First-principles data

With revTPSS, we obtain for a neutral Li interstitial in ZrSnPt2S8 (space group P3m1) (36-atom cell, from the pure elements) (remark: doubtful: it includes the strain energy of another functional's geometry) an E_f of -1.7 eV.

Calculations on a neutral indium-on-zinc antisite in intermetallic Ca3Au4Zn2In2 (space group P-3m1, #164) (vs. pure elements, 33 atoms/cell) with HSE06 (remark: doubtful: it includes the strain energy of another functional's geometry) yield an E_f of -0.2 eV.

With r²SCAN+rVV10, we obtain for a neutral sulfur vacancy (site 2 of 3) in La3CrAlS7 (lanthanum chromium aluminum sulfide) (space group P6_3, #173) (vs. pure elements, 24 atoms/cell) an E_f of 3.9 eV.

Calculations on a neutral nickel-on-aluminum antisite (next to 6 Ni) in intermetallic Zr2PdNi3Al2 (space group P3m1, #156) (vs. pure elements, 32 atoms/cell) with HSE06 (remark: doubtful: it includes the strain energy of another functional's geometry) yield an E_f of 1.8 eV.

With LDA, we obtain for the neutral nitrogen interstitial in intermetallic TiTaAl4 (space group I-4m2, #119) (vs. pure elements, 24 atoms/cell) (remark: doubtful: it includes the strain energy of another functional's geometry) an E_f of -1.6 eV.

With r2SCAN, we obtain for a neutral silver vacancy (site 1 of 2) in Ag2CaTeSe4 (space group Imma, #74) (vs. pure elements, 32 atoms/cell) an E_f of 0.6 eV.

With PBEsol, we obtain for a neutral sulfur vacancy (site 3 of 3) in La3CoGaS7 (lanthanum cobalt gallium sulfide) (space group P6_3, #173) (vs. pure elements, 24 atoms/cell) (remark: doubtful) an E_f of 2.6 eV.

With WC, we obtain for a neutral nitrogen vacancy (3-fold site) in AlB4N5 (space group I-4, #82) (vs. pure elements, 30 atoms/cell) (remark: doubtful: it includes the strain energy of another functional's geometry) an E_f of 6.0 eV.

Calculations on a neutral Si interstitial in SnGeSi4N8 (space group I-4) (56-atom cell, from the pure elements) with AM05 (remark: doubtful: it includes the strain energy of another functional's geometry) yield an E_f of 5.3 eV.

Calculations on a neutral sulfur vacancy (site 5 of 6) in Sn3TiS6Te2 (space group P3m1, #156) (vs. pure elements, 36 atoms/cell) with rVV10 yield an E_f of 1.3 eV.

With rVV10, we obtain for a neutral tungsten-on-tellurium antisite (site 2 of 2) in W3NbSe6Te2 (space group P3m1, #156) (vs. pure elements, 36 atoms/cell) an E_f of 3.7 eV.

With PBEsol, we obtain for a neutral O interstitial in V (space group Pm-3n) (32-atom cell, from the pure elements) an E_f of -3.9 eV.

With PBEsol, we obtain for a neutral silicon vacancy (site 8 of 15) in SnSi15 (tin silicide) (space group P3m1, #156) (64-atom simulation cell, Sn-rich chemical potentials) (remark: doubtful: the cells may differ in a second way, such as a distortion that only some of them made, so their differences needn't come from the stated change) an E_f of 3.2 eV.

Calculations on a neutral Se interstitial in Pt2SSe2Te (space group Pm) (24-atom cell, from the pure elements) with HSE06+D3(BJ) (remark: doubtful: it includes the strain energy of another functional's geometry) yield an E_f of 1.7 eV.

Calculations on a neutral antimony-on-niobium antisite (site 2 of 5) in TaNb12Sb3 (tantalum niobium antimonide) (space group Pmmm, #47) (vs. pure elements, 32 atoms/cell) with r²SCAN+SOC (remark: doubtful: it includes the strain energy of another functional's geometry) yield an E_f of 2.0 eV.

Calculations on a neutral selenium vacancy in Pd8Zn2Se (palladium zinc selenide) (space group P4/mmm, #123) (vs. pure elements, 44 atoms/cell) with PBEsol yield an E_f of 2.8 eV.